{"formula": "cubic yttrium oxide", "case": "complex formed by zirconium replacing yttrium and aluminum replacing yttrium, charge 0, spin 1/2, on the Y site with 6 O at a mean 2.28 Å and the Y site with 6 O at a mean 2.28 Å, about C1 symmetry, nucleus: Y with 6 O at 2.24 to 2.39 Å, 3.84 Å from the atom with the most spin", "xc": "DD-PBE0 on HSE06 geometries", "spin-up minus spin-down electron count in the atom's Voronoi cell [electrons]": 0.115}
{"formula": "hafnon (hafnium silicate)", "case": "complex formed by titanium replacing hafnium and lanthanum replacing hafnium, charge +1, spin 1, about C1 symmetry, nucleus: Hf with 8 O at 2.04 to 2.29 Å, 8.56 Å from the atom with the most spin", "xc": "hybrid DFT (HSE06)", "spin-up minus spin-down electron count in the atom's Voronoi cell [electrons]": -0.013, "N_s↑ − N_s↓ in the atom's PAW sphere [electrons]": -0.001, "integrated p spin density inside the atomic PAW sphere [electrons]": -0.001, "atomic d spin population ρ_d (PAW sphere) [electrons]": -0.013}
{"formula": "zinc-blende silicon carbide", "case": "tungsten replacing silicon, 3C polytype, charge +1, spin 1/2, about D2d symmetry, nucleus: C with 4 Si at 1.87 to 1.89 Å, 4.77 Å from the atom with the most spin, mean of 8 alike", "xc": "r²SCAN on HSE06 geometries", "spin-up minus spin-down electron count in the atom's Voronoi cell [electrons]": 0.004}
{"formula": "sinoite (disilicon dinitride oxide)", "case": "vanadium replacing silicon, charge -1, spin 1, about C1 symmetry, nucleus: Si with 1 O at 1.63 Å and 3 N at 1.67 to 1.74 Å, 3.0 Å from the atom with the most spin", "xc": "r²SCAN on HSE06 geometries", "spin-up minus spin-down electron count in the atom's Voronoi cell [electrons]": 0.009}
{"formula": "α-alumina", "sg": "R-3c", "case": "tantalum replacing aluminum, charge -1, spin 3/2, about C3 symmetry, nucleus: Ta with 6 O at 2.11 to 2.16 Å, part of the defect and with the most spin", "xc": "PBEsol on HSE06 geometries", "spin-up minus spin-down electron count in the atom's Voronoi cell [electrons]": 1.935}
{"formula": "monoclinic hafnium oxide", "sg": "P21/c", "case": "complex formed by tin replacing hafnium and scandium replacing hafnium, charge 0, spin 1/2, about C1 symmetry, nucleus: Sc with 7 O at 2.05 to 2.34 Å, part of the defect, 2.19 Å from the atom with the most spin", "xc": "DD-PBE0 on HSE06 geometries", "spin-up minus spin-down electron count in the atom's Voronoi cell [electrons]": -0.009}
{"formula": "beta-Si3N4", "sg": "P63/m", "case": "interstitial Ag, charge -2, spin 1/2, about Cs symmetry, nucleus: Si with 4 N at 1.67 to 1.74 Å, 5.55 Å from the atom with the most spin", "xc": "DD-PBE0 on HSE06 geometries", "remark": "this charge is never the stable one", "spin-up minus spin-down electron count in the atom's Voronoi cell [electrons]": 0.003}
{"formula": "diamond-cubic Ge", "sg": "Fd-3m", "case": "Ga on Ge's site next to a vacancy of Ge, at the measured lattice, charge 0, spin 1/2, about Cs symmetry, nucleus: Ge with 4 Ge at 2.45 to 2.46 Å, 6.29 Å from the atom with the most spin, mean of 2 alike", "xc": "hybrid DFT (HSE06)", "remark": "sensitive to the k-mesh", "spin-up minus spin-down electron count in the atom's Voronoi cell [electrons]": 0.018, "N_s↑ − N_s↓ in the atom's PAW sphere [electrons]": 0.002, "integrated p spin density inside the atomic PAW sphere [electrons]": 0.008}
{"formula": "cubic diamond (carbon)", "case": "complex formed by a tin substitutional and a magnesium substitutional, charge -1, spin 1/2, about C1 symmetry, nucleus: Mg with 9 C at 1.82 to 2.07 Å and 1 Sn at 2.30 Å, part of the defect, 1.82 Å from the atom with the most spin", "xc": "DD-PBE0 on HSE06 geometries", "spin-up minus spin-down electron count in the atom's Voronoi cell [electrons]": 0.016}
{"formula": "rutile TiO2", "sg": "P42/mnm", "case": "Ir on Ti's site, charge +1, spin 1, about D2h symmetry, nucleus: Ti with 6 O at 1.88 to 2.05 Å, 3.61 Å from the atom with the most spin, mean of 4 alike", "xc": "r²SCAN on HSE06 geometries", "spin-up minus spin-down electron count in the atom's Voronoi cell [electrons]": 0.008}
{"formula": "c-indium oxide", "case": "complex formed by an oxygen interstitial and titanium replacing indium, charge +2, spin 1/2, on the In site with 6 O at a mean 2.19 Å, about C1 symmetry, nucleus: In with 6 O at 2.13 to 2.24 Å, 4.94 Å from the atom with the most spin", "xc": "DD-PBE0 on HSE06 geometries", "spin-up minus spin-down electron count in the atom's Voronoi cell [electrons]": 0.000}
{"formula": "rutile SnO2", "sg": "P42/mnm", "case": "Zn on Sn's site next to interstitial H, charge 0, spin 1/2, about C1 symmetry, nucleus: Sn with 6 O at 2.01 to 2.07 Å, 4.72 Å from the atom with the most spin", "xc": "r²SCAN on HSE06 geometries", "spin-up minus spin-down electron count in the atom's Voronoi cell [electrons]": -0.001}
{"formula": "gallium arsenide", "case": "palladium replacing gallium, charge -1, spin 1, about C3v symmetry, nucleus: Ga with 4 As at 2.41 to 2.47 Å, 3.95 Å from the atom with the most spin, mean of 3 alike", "xc": "r²SCAN on HSE06 geometries", "remark": "the ground state is unsure; sensitive to the k-mesh", "spin-up minus spin-down electron count in the atom's Voronoi cell [electrons]": 0.013}
{"formula": "ordered Hf0.5Zr0.5O2", "sg": "Pc", "case": "complex formed by lanthanum replacing zirconium and fluorine replacing oxygen, polar orthorhombic phase, Hf and Zr in alternate (001) planes, charge -1, spin 1/2, on the O site with 1 Hf and 2 Zr at a mean 2.11 Å, about C1 symmetry, nucleus: Hf with 7 O at 2.04 to 2.25 Å, 3.48 Å from the atom with the most spin", "xc": "hybrid DFT (HSE06)", "remark": "this charge is never the stable one", "spin-up minus spin-down electron count in the atom's Voronoi cell [electrons]": 0.008, "atomic d spin population ρ_d (PAW sphere) [electrons]": 0.007}
{"formula": "β-Ga2O3", "sg": "C2/m", "case": "C on O's site next to interstitial Li, charge 0, spin 1/2, on the O site with 4 Ga at a mean 2.01 Å, about C1 symmetry, nucleus: Ga with 3 O at 1.82 to 1.94 Å, 1 C at 1.92 Å and 1 Li at 2.33 Å, 1.92 Å from the atom with the most spin", "xc": "r²SCAN on HSE06 geometries", "remark": "this charge is never the stable one", "spin-up minus spin-down electron count in the atom's Voronoi cell [electrons]": 0.004}
{"formula": "silicon", "case": "complex formed by a tin substitutional and a gold substitutional, charge 0, spin 1/2, about Cs symmetry, nucleus: Si with 4 Si at 2.35 to 2.37 Å, 2.36 Å from the atom with the most spin, mean of 2 alike", "xc": "hybrid DFT (HSE06)", "spin-up minus spin-down electron count in the atom's Voronoi cell [electrons]": 0.038, "N_s↑ − N_s↓ in the atom's PAW sphere [electrons]": 0.002, "integrated p spin density inside the atomic PAW sphere [electrons]": 0.011, "atomic d spin population ρ_d (PAW sphere) [electrons]": 0.003}
{"formula": "aluminum nitride", "case": "complex formed by yttrium replacing aluminum and magnesium replacing aluminum, charge 0, spin 1/2, about Cs symmetry, nucleus: Y with 5 N at 2.14 to 2.81 Å, part of the defect, 2.17 Å from the atom with the most spin", "xc": "PBEsol on HSE06 geometries", "spin-up minus spin-down electron count in the atom's Voronoi cell [electrons]": 0.042}
{"formula": "monoclinic zirconia", "case": "complex formed by a missing oxygen atom and yttrium replacing zirconium, charge 0, spin 1/2, on the O site with 3 Zr at a mean 2.09 Å, about C1 symmetry, nucleus: Zr with 7 O at 2.06 to 2.27 Å, 3.4 Å from the atom with the most spin", "xc": "DD-PBE0 on HSE06 geometries", "spin-up minus spin-down electron count in the atom's Voronoi cell [electrons]": 0.006}
{"formula": "zinc-blende Si0.5Ge0.5", "sg": "F-43m", "case": "manganese interstitial, an ordered alloy, charge 0, spin 3/2, about C3v symmetry, nucleus: Mn with 4 Si at 2.43 to 2.53 Å and 6 Ge at 2.77 to 2.86 Å, part of the defect and with the most spin", "xc": "r²SCAN on HSE06 geometries", "remark": "the ground state is unsure", "spin-up minus spin-down electron count in the atom's Voronoi cell [electrons]": 3.279}